Q: What does HSE give for a (111) slab of Ti3In [Pm-3m] (4.7-Å-thick slab)?
A: The density of states within about 0.2 eV of the Fermi level is 1.284 states/eV per atom.

Task: estimate the SOGGA result for W5Mo5Ge6 [P1].
Answer: density of states within about 0.4 eV of the Fermi level 0.647 states/eV per atom

Q: What does HSE give for the (010) surface of Mg3S2Se [Cc] (18.3 Å film)?
A: The theoretical band gap is 3.97 eV.

Task: estimate the r²SCAN result for a (110) slab of TiTa2Te4 [C2/m] (3.5-Å-thick slab).
Answer: work function 4.17 eV

Q: What does r²SCAN give for La6IrCo [P-1]?
A: The theoretical band gap is 0.00 eV.

Task: estimate the HISS result for the (11-20) surface of Mo2C [R-3m] (7.4 Å film).
Answer: density of states within about 0.2 eV of the Fermi level 0.491 states/eV per atom

Q: What does DFT-LDA give for a two-dimensional (2D) nanosheet of Nb2Pt2SeS3Te4?
A: The theoretical band gap is 0.00 eV.

Task: estimate the r²SCAN result for Ti substituting for Mo (site 2 of 3) in NbVMo6 [P4/mmm] (1 in 24).
Answer: lattice constant a 4.449 Å, lattice constant c 6.302 Å, mean distance from the doped site to its 8 nearest neighbours 2.766 Å and change in volume per atom 0.076 %

Q: What does HSE give for VPd [P4/mmm]?
A: The theoretical band gap is 0.00 eV.

Task: estimate the PBEsol+SOC result for GdRuO4 [P21/c] (remark: not the ground state).
Answer: net magnetic moment 1.15 μB/atom

Task: estimate the HSE result for a neutral missing tin atom in Zr5Sn3S [P63/mcm] (36-atom supercell).
Answer: density of states within about 0.4 eV of the Fermi level 0.435 states/eV per atom

Task: estimate the optB88-vdW result for zinc on the nickel site in NiAu3 [C2/m] (1-in-8 replacement) (remark: doubtful: it includes the strain energy of another functional's geometry).
Answer: substitution energy -1.15 eV

Q: What does rigid-ion Morse (force field) give for Zn2SiO4 [I-42m] (remark: without LO-TO splitting)?
A: The highest zone-center phonon frequency is 879 cm-1.

Task: estimate the mBEEF result for BaSn2Te3 [P-3m1].
Answer: hole mass (harmonic mean over directions) 0.165 m_e

Task: estimate the rVV10 result for a neutral molybdenum antisite on the selenium site (site 2 of 3) in WMoSSe3 [Pmm2] (48-atom supercell, elemental reference states).
Answer: formation energy 4.61 eV

Task: estimate the HSEsol+SOC result for a (11-20) slab of CdHg2Zn2S5 [R3m] (6.0-Å-thick slab).
Answer: theoretical band gap 2.43 eV